r²SCAN run on Zr₃Co₂Ge₃ (Cmcm, no. 63) finished: shortest Co–Ge bond length = 2.32 Å, shortest Zr–Ge bond length = 2.72 Å
r²SCAN run on Ca₃Cu₃Zn (Cmcm, no. 63) finished: shortest Cu–Zn bond length = 2.49 Å, nearest-neighbour spacing d(Cu–Cu) = 2.54 Å, shortest Ca–Cu bond length = 2.92 Å
r²SCAN run on Ni₂TiGe (Fm3̄m, no. 225) finished: shortest Ni–Ge bond length = 2.52 Å, shortest Ni–Ti bond length = 2.52 Å
r²SCAN run on ZrAg₂Zn₃ (P4/mmm, no. 123) finished: shortest Ag–Zn bond length = 2.72 Å, shortest Zr–Zn bond length = 2.91 Å
r2SCAN+rVV10 run on Ba₂MnSe₄ (Pnma, no. 62) finished: shortest Mn–Se bond length = 2.30 Å, shortest Ba–Se bond length = 3.23 Å
r²SCAN run on Ca₆HfO₈ (Fm3̄m, no. 225) finished: shortest Hf–O bond length = 2.10 Å, shortest Ca–O bond length = 2.38 Å
r²SCAN run on Sc₃Ag₃Ge₂Si (P6̄2m, no. 189) finished: shortest Ag–Si bond length = 2.62 Å, shortest Ag–Ge bond length = 2.63 Å, shortest Sc–Si bond length = 2.85 Å
r²SCAN run on RbCd(SO₄)₂ (P3̄, no. 147) finished: shortest S–O bond length = 1.46 Å, shortest Cd–O bond length = 2.26 Å, shortest Rb–O bond length = 3.01 Å
r²SCAN run on NbPd5Al (P4/mmm) finished: shortest Pd–Al bond length = 2.50 Å, shortest Nb–Pd bond length = 2.77 Å, nearest-neighbour spacing d(Pd–Pd) = 2.77 Å
r²SCAN run on BaPtZn₃ (Imma, no. 74) finished: shortest Pt–Zn bond length = 2.48 Å, shortest Ba–Zn bond length = 3.48 Å
r2SCAN+rVV10 run on Ca8Sb5Te (I-4) finished: shortest Ca–Sb bond length = 3.15 Å, shortest Ca–Te bond length = 3.19 Å
r2SCAN+U run on brownmillerite Ca₂MnGaO₅ (Pnma, no. 62) finished: shortest Ga–O bond length = 1.82 Å, shortest Mn–O bond length = 1.92 Å, shortest Ca–O bond length = 2.30 Å
r²SCAN run on Y₅Sc₄Pt₄ (I4/m, no. 87) finished: shortest Sc–Pt bond length = 2.71 Å, shortest Y–Pt bond length = 2.96 Å
r2SCAN+rVV10 run on RbAcVS₄ (P2₁/m, no. 11) finished: shortest V–S bond length = 2.18 Å, shortest Ac–S bond length = 3.01 Å, shortest Rb–S bond length = 3.42 Å
r²SCAN run on MgAu₄Ga (Cmmm, no. 65) finished: shortest Au–Ga bond length = 2.78 Å, shortest Mg–Au bond length = 2.78 Å
r2SCAN+rVV10 run on TlSrTeBr (R3m, no. 160) finished: shortest Sr–Br bond length = 3.14 Å, shortest Sr–Te bond length = 3.26 Å, shortest Tl–Te bond length = 3.27 Å
r²SCAN run on cesium magnesium ferrocyanide (Fm3̄m, no. 225) finished: shortest C–N bond length = 1.17 Å, shortest Fe–C bond length = 1.88 Å, shortest Mg–N bond length = 2.15 Å, shortest Cs–N bond length = 3.70 Å
r²SCAN run on La₆Ir₃Pt (P2₁/m, no. 11) finished: shortest La–Ir bond length = 2.80 Å, shortest La–Pt bond length = 3.03 Å
r²SCAN run on Hf₅ZrFe₄ (P4/mmm, no. 123) finished: shortest Hf–Fe bond length = 2.70 Å, shortest Hf–Zr bond length = 3.16 Å
r²SCAN run on Sc₂Mn (I4/mmm, no. 139) finished: shortest Sc–Mn bond length = 2.94 Å
r²SCAN run on BaSr₂Ag₄ (Immm, no. 71) finished: nearest-neighbour spacing d(Ag–Ag) = 2.81 Å, shortest Sr–Ag bond length = 3.28 Å, shortest Ba–Ag bond length = 3.54 Å
r²SCAN run on lanthanum tungsten nitride (P4mm, no. 99) finished: shortest W–N bond length = 1.79 Å, shortest La–N bond length = 2.54 Å
r²SCAN run on Sr₂AgIn₃Ga₄ (P4̄m2, no. 115) finished: shortest In–Ga bond length = 2.67 Å, shortest Ag–Ga bond length = 2.74 Å, shortest Sr–Ga bond length = 3.48 Å
r²SCAN run on Y₈CuIn₃ (P6₃mc, no. 186) finished: shortest Y–Cu bond length = 2.74 Å, shortest Y–In bond length = 3.11 Å, nearest-neighbour spacing d(Y–Y) = 3.38 Å
r²SCAN run on YHgPb₂ (P4/mmm, no. 123) finished: shortest Hg–Pb bond length = 3.33 Å, shortest Y–Pb bond length = 3.33 Å
r2SCAN+rVV10 run on trisilicon octachloride (F4̄3c, no. 219) finished: shortest Si–Cl bond length = 2.02 Å, nearest-neighbour spacing d(Si–Si) = 2.34 Å
r2SCAN+U run on SrCrO(AsO₄) (C2/c, no. 15) finished: shortest As–O bond length = 1.70 Å, shortest Cr–O bond length = 1.88 Å, shortest Sr–O bond length = 2.36 Å
r²SCAN run on platinum monosilicide (Cmcm, no. 63) finished: shortest Pt–Si bond length = 2.39 Å
r²SCAN run on CrMn₂Zn (P4/mmm, no. 123) finished: shortest Cr–Mn bond length = 2.63 Å, shortest Mn–Zn bond length = 2.64 Å
r²SCAN run on Sc4GeCBi (Cmcm) finished: shortest Sc–C bond length = 2.21 Å, shortest Sc–Ge bond length = 2.92 Å, shortest Sc–Bi bond length = 2.93 Å
r²SCAN run on Ba₂Pd₃As (Pmm2, no. 25) finished: shortest Pd–As bond length = 2.46 Å, nearest-neighbour spacing d(Pd–Pd) = 2.64 Å, shortest Ba–Pd bond length = 3.34 Å
r²SCAN run on Co₃Ni₁₂Cu (P4/mmm, no. 123) finished: shortest Co–Ni bond length = 2.43 Å, shortest Ni–Cu bond length = 2.46 Å, nearest-neighbour spacing d(Ni–Ni) = 2.46 Å